Calculated properties

Crystal & Symmetry & Case & Method & Remark & Result \\
\hline
CdHgZn2S4 & I-42m & - & DFT (LDA) & doubtful: it includes the strain energy of another functional's geometry & heat of formation -0.67 eV atom⁻¹ \\
PbTi$_8$ & I4/mmm & - & DFT (r2SCAN) & - & calculated bandgap energy 0.00 eV \\
Bi$_3$Mg$_4$Rb & P4/mmm & - & hybrid DFT (HSE06) & - & average volume per atom 32.9 A^3/atom \\
HgZr2Mo & P4/mmm & - & TM & - & electronic density of states near the Fermi level (within about 0.2 eV) 0.809 states/eV per atom; mean Fermi speed 3.732 10⁵ m/s \\
Mo$_2$SSe$_3$ & P2$_1$/m & - & PET-OMAD-S+D3(BJ) (machine-learned potential) & - & heat of formation -0.79 eV atom⁻¹ \\
TaKO$_2$ & R3m & - & DFT-PBEsol & - & bulk modulus B$_0$ 157 GPa \\
Mg4CuGa & I422 & +0.8% biaxial strain in the (110) plane & DFT (r2SCAN) & doubtful & energy difference ΔE with respect to the unstrained lattice 0.694 meV per atom \\
NiAg$_3$La$_2$ & Pmm2 & - & hybrid DFT (HSE06) & - & heat of formation -0.25 eV atom⁻¹ \\
Al$_3$Co$_4$Nb & I4/mmm & (001) biaxial strain, ε = +2% & DFT (r2SCAN) & doubtful & energy difference ΔE with respect to the unstrained lattice 9.810 meV per atom \\
MnCo4Al5 & P4/mmm & +0.75% uniaxial strain along [100] & PBEsol+DMFT & - & highest long-lived on-site d-electron moment in the paramagnetic (PM) phase 1.996 μ_B; largest unscreened (instantaneous) d-shell local moment 2.589 μ_B \\
Ba3CaCo2O8 & P-3m1 & - & DFT (r2SCAN) & not the ground state & heat of formation -2.33 eV atom⁻¹ \\
CrH$_3$ & Pm-3m & - & PBEsol+SOC & - & electronic density of states near the Fermi level (within about 0.2 eV) 0.381 states/eV per atom; highest spin moment of any atom 2.306 μ_B; magnitude of the largest atomic orbital magnetic moment 0.010 μ_B \\
CdSiP2 & I-42d & -2.4% uniaxial strain along [110] & hybrid DFT (HSE06) & - & average volume per atom 21.0 A^3/atom \\
Cs2NaIrCl6 (cesium sodium iridium chloride) & Fm-3m, #225 & on the lattice of Cs2AgIrCl6 & DFT (r2SCAN) & - & reciprocal of the direction-averaged inverse hole effective mass 2.722 m_e \\
B$_6$NP$_5$ & Pmm2 & - & DFT-PBEsol & - & m$_e$* 0.40 m_e \\
WVZr & Imma & [001] axis strained by +2.4%, remaining dimensions unchanged & DFT (r2SCAN) & - & electronic density of states near the Fermi level (within about 0.2 eV) 1.258 states/eV per atom; energy difference ΔE with respect to the unstrained lattice 7.003 meV per atom; uniaxial stress σ (positive in tension) 5.370 GPa \\